{"compound": "GaBi", "space_group": "P4/nmm", "system": "(001) surface, 4.7 Å film", "method": "DFT-LDA", "remark": "doubtful: it includes the strain energy of another functional's geometry", "surface energy per unit area [J m⁻²]": 0.39}